Calculated properties

ScPt<sub>2</sub>Sn in Cmcm, in the ScPt<sub>2</sub>Ge lattice | GGA-PBEsol | electronic DOS in a window of about ±0.2 eV centered on the Fermi energy: 0.259 states/eV per atom
LaPdGaSi in Cmcm | HSE06 hybrid DFT | electronic DOS in a window of about ±0.2 eV centered on the Fermi energy: 0.381 states/eV per atom | arithmetic mean of the Voigt and Reuss shear moduli: 52.08 GPa | VRH Young's modulus: 132.8 GPa | Poisson's ratio (Voigt–Reuss–Hill average): 0.275 | longitudinal acoustic velocity (polycrystalline average): 4.912 km s⁻¹ | S-wave velocity of the polycrystalline material: 2.737 km s⁻¹
Mg<sub>2</sub>Ti<sub>4</sub>CN in P-3m1, [0001] axis strained by -3%, remaining dimensions unchanged | rMS-RPBEl | electronic DOS in a window of about ±0.2 eV centered on the Fermi energy: 0.622 states/eV per atom | strain energy: 9.088 meV atom⁻¹ | tension-positive uniaxial stress: -6.460 GPa
Pt4Pd4Ga in I4/mmm | GGA-PBEsol | electronic DOS in a window of about ±0.2 eV centered on the Fermi energy: 1.002 states/eV per atom | arithmetic mean of the Voigt and Reuss shear moduli: 66.29 GPa | VRH Young's modulus: 181.9 GPa | C<sub>11</sub>: 334.1 GPa | C<sub>12</sub>: 156.1 GPa | C<sub>13</sub>: 213.2 GPa
Pd7In in I4/mmm, at 7.5 GPa | r2SCAN meta-GGA | electronic DOS in a window of about ±0.2 eV centered on the Fermi energy: 1.131 states/eV per atom
Zr<sub>2</sub>Co<sub>3</sub>NiSi<sub>4</sub> in C222 | GGA-PBEsol (remark: doubtful) | electronic DOS in a window of about ±0.2 eV centered on the Fermi energy: 0.606 states/eV per atom
Al4W2Mo3 in P-3m1 | r2SCAN meta-GGA | electronic DOS in a window of about ±0.2 eV centered on the Fermi energy: 0.838 states/eV per atom
KSnTa<sub>2</sub>O<sub>6</sub> in Fm-3m | MS2 | electronic DOS in a window of about ±0.2 eV centered on the Fermi energy: 0.271 states/eV per atom
IrCuAl in Imma | WC | electronic DOS in a window of about ±0.2 eV centered on the Fermi energy: 0.441 states/eV per atom
BaCu<sub>2</sub>Sn<sub>2</sub> in P4/nmm | DFT-LDA (remark: doubtful) | electronic DOS in a window of about ±0.2 eV centered on the Fermi energy: 0.560 states/eV per atom
Fe<sub>5</sub>CoNi<sub>4</sub> in Cmmm | mBEEF | electronic DOS in a window of about ±0.2 eV centered on the Fermi energy: 0.695 states/eV per atom | spin polarisation of the electronic states near the Fermi level: -59.57 % | maximum local spin moment: 2.838 μ_B
PuSb in Fm-3m | DFT-LDA | electronic DOS in a window of about ±0.2 eV centered on the Fermi energy: 4.504 states/eV per atom | average Fermi velocity: 0.625 10⁵ m/s | spin polarisation of the electronic states near the Fermi level: 97.70 % | maximum local spin moment: 4.949 μ_B | total-energy difference E − E_Pm-3m: -9.44 meV atom⁻¹; vs expt.: ordered moment 0.63 μB (for Pu)
Ca2Al3Ga5 in C222 | DFT-LDA | electronic DOS in a window of about ±0.2 eV centered on the Fermi energy: 0.257 states/eV per atom
Y<sub>3</sub>Sc<sub>3</sub>RhPbSi in P-6, -3.6% (0001) biaxial strain | WC (remark: doubtful: the average over energy may be far from the value at the Fermi level itself, and can even change the other way) | electronic DOS in a window of about ±0.2 eV centered on the Fermi energy: 1.048 states/eV per atom
orthorhombic Rh2Cu2WNb in Imm2, No. 44 | r²SCAN+SOC | electronic DOS in a window of about ±0.2 eV centered on the Fermi energy: 0.960 states/eV per atom
NiCo4Ge2 in R-3m, +1.5% biaxial strain in the (0001) plane, other dimensions held | BEEF-vdW | electronic DOS in a window of about ±0.2 eV centered on the Fermi energy: 0.946 states/eV per atom | spin polarisation of the electronic states near the Fermi level: -37.54 % | maximum local spin moment: 0.675 μ_B
Ba<sub>2</sub>Au<sub>5</sub>BiSb<sub>2</sub> in P-4m2 | r2SCAN meta-GGA | electronic DOS in a window of about ±0.2 eV centered on the Fermi energy: 0.379 states/eV per atom
Sc<sub>3</sub>CoIn<sub>2</sub> in P4/mmm, pressure: 5 GPa | WC | electronic DOS in a window of about ±0.2 eV centered on the Fermi energy: 0.536 states/eV per atom
Ta<sub>5</sub>Ti<sub>3</sub> in P4/mmm | GGA-PBEsol | electronic DOS in a window of about ±0.2 eV centered on the Fermi energy: 1.843 states/eV per atom
W, [111] axis strained by -2.25%, remaining dimensions unchanged | r2SCAN meta-GGA | electronic DOS in a window of about ±0.2 eV centered on the Fermi energy: 0.389 states/eV per atom | average Fermi velocity: 8.610 10⁵ m/s | tension-positive uniaxial stress: -13.85 GPa
Nb<sub>2</sub>Co<sub>3</sub>Cu in R-3m, -1% (10-10) biaxial strain | HSE06 hybrid DFT | electronic DOS in a window of about ±0.2 eV centered on the Fermi energy: 0.544 states/eV per atom | strain energy: 3.653 meV atom⁻¹ | average in-plane normal stress (+ tensile, − compressive): -4.636 GPa
CdHg<sub>5</sub> in P-62m | vdW-DF2 | electronic DOS in a window of about ±0.2 eV centered on the Fermi energy: 0.248 states/eV per atom
ordered TaMn<sub>2</sub>Ge<sub>0.5</sub>Si<sub>0.5</sub> in P4/mmm | DFT-LDA | electronic DOS in a window of about ±0.2 eV centered on the Fermi energy: 0.949 states/eV per atom | maximum local spin moment: 0.000 μ_B
alpha-Ti, under +2.25% shear between [0001] and [11-20] | rSCAN (remark: doubtful: the average over energy may be far from the value at the Fermi level itself, and can even change the other way) | electronic DOS in a window of about ±0.2 eV centered on the Fermi energy: 0.962 states/eV per atom
AgSb2PSe2 in I-4m2, on the lattice of AgIn2PSe2 | TASK | electronic DOS in a window of about ±0.2 eV centered on the Fermi energy: 0.270 states/eV per atom
Mn<sub>3</sub>FeHg<sub>2</sub>Al<sub>2</sub> in Fmmm, in the Mn<sub>3</sub>FeZn<sub>2</sub>Al<sub>2</sub> lattice | WC | electronic DOS in a window of about ±0.2 eV centered on the Fermi energy: 0.553 states/eV per atom | spin polarisation of the electronic states near the Fermi level: -45.37 % | maximum local spin moment: 2.455 μ_B
VNi<sub>7</sub> in Fm-3m | AM05+SOC | electronic DOS in a window of about ±0.2 eV centered on the Fermi energy: 1.313 states/eV per atom | maximum local spin moment: 0.448 μ_B | max. abs. orbital moment on a single atom: 0.051 μ_B
B11 TiAu | WC | electronic DOS in a window of about ±0.2 eV centered on the Fermi energy: 0.528 states/eV per atom | average Fermi velocity: 3.952 10⁵ m/s
Ge<sub>7</sub>C in P-43m | TPSS | electronic DOS in a window of about ±0.2 eV centered on the Fermi energy: 0.084 states/eV per atom
Sr<sub>4</sub>CaCd in P4/mmm | HSEsol | electronic DOS in a window of about ±0.2 eV centered on the Fermi energy: 0.945 states/eV per atom | arithmetic mean of the Voigt and Reuss shear moduli: 8.02 GPa | VRH Young's modulus: 20.56 GPa | C<sub>11</sub>: 27.75 GPa | C<sub>12</sub>: 8.16 GPa | C<sub>13</sub>: 13.24 GPa
TiNi7 in P-6m2 | AM05 | electronic DOS in a window of about ±0.2 eV centered on the Fermi energy: 1.510 states/eV per atom | spin polarisation of the electronic states near the Fermi level: -45.60 % | maximum local spin moment: 0.323 μ_B
ordered TaRhGa<sub>0.5</sub>Al<sub>0.5</sub> in P-6m2 | GGA-PBEsol | electronic DOS in a window of about ±0.2 eV centered on the Fermi energy: 0.515 states/eV per atom | arithmetic mean of the Voigt and Reuss shear moduli: 61.42 GPa | VRH Young's modulus: 168.0 GPa | C<sub>11</sub>: 350.7 GPa | C<sub>12</sub>: 169.0 GPa | C<sub>13</sub>: 127.2 GPa